Computed values

According to transition-state theory on optB88-vdW//r2SCAN+rVV10 (no better than guessing on published processes), the initial uptake of TiCl4 with no inhibitor on bare Ru(0001) versus amorphous TiO2 with 4.1 OH per nm² (precursor at 10 Pa) (remark: r2SCAN+rVV10 missed its lab check on sticking probabilities; first steps on ideal surfaces, not a film's selectivity; one patch of a glass that a learned potential made; this approach missed its lab check on selectivity; uptake on Ru(0001) may be too high; uptake on TiO2 may be too high) has a log10 of the uptake selectivity for Ru(0001) over TiO2 (ratio of rates) at 150 °C of 0.0, a log10 of the uptake selectivity for Ru(0001) over TiO2 (ratio of rates) at 250 °C of 0.0 and a log10 of the uptake selectivity for Ru(0001) over TiO2 (ratio of rates) at 350 °C of 0.0.